DFT results

With rVV10, we obtain for Tl<sub>3</sub>SeCl (C2/m) a CBM effective mass of 0.40 m_e.
Calculations on Zn<sub>3</sub>HgS<sub>2</sub>Se<sub>2</sub> (C2) with DFT-PBEsol yield a CBM effective mass of 0.09 m_e.
Calculations on Mg<sub>2</sub>GeZnO<sub>4</sub> (Pmm2) with r2SCAN+rVV10 yield a CBM effective mass of 0.41 m_e.
Calculations on Rb<sub>2</sub>AsI<sub>5</sub> (I4mm) with DFT (LDA) yield a CBM effective mass of 0.46 m_e.
Calculations on Mg<sub>2</sub>CdZnSe<sub>2</sub>S<sub>2</sub> (Amm2) with DFT-PBEsol yield a CBM effective mass of 0.17 m_e.
Calculations on CuAgB<sub>2</sub>S<sub>2</sub>Se<sub>2</sub> (C2) with SG4 (remark: doubtful) yield a CBM effective mass of 0.54 m_e.
With DFT-PBEsol, we obtain for B<sub>6</sub>P (boron subphosphide) (R-3m) (at 15 GPa) a CBM effective mass of 0.37 m_e.
Calculations on TlRbBi<sub>2</sub>S<sub>4</sub> (C2) with AM05 yield a CBM effective mass of 0.40 m_e.
With DFT-PBEsol, we obtain for NaAg<sub>2</sub>TlCl<sub>6</sub> (R3) a CBM effective mass of 0.46 m_e.
Calculations on NaAlAsH (P63mc) with MN15-L yield a CBM effective mass of 0.40 m_e.
With DFT-PBEsol, we obtain for Ba<sub>2</sub>Bi<sub>2</sub>O<sub>2</sub>S<sub>3</sub> (C2/m) a CBM effective mass of 0.41 m_e.
Calculations on Zr<sub>2</sub>Sn<sub>3</sub>S<sub>4</sub>Se<sub>6</sub> (P3m1) with rVV10 yield a CBM effective mass of 0.55 m_e.
With DFT-HSE06, we obtain for K<sub>4</sub>ZnSb<sub>2</sub> (R-3m) a CBM effective mass of 0.24 m_e.
With DFT-r2SCAN, we obtain for ZnLuNO (Pmma) a CBM effective mass of 0.26 m_e.
Calculations on Sc<sub>2</sub>YAlN<sub>4</sub> (P3m1) with DFT-PBEsol yield a CBM effective mass of 0.35 m_e.
Calculations on Ga<sub>5</sub>As<sub>4</sub>Sb (I-4m2) with DFT-r2SCAN yield a CBM effective mass of 0.04 m_e.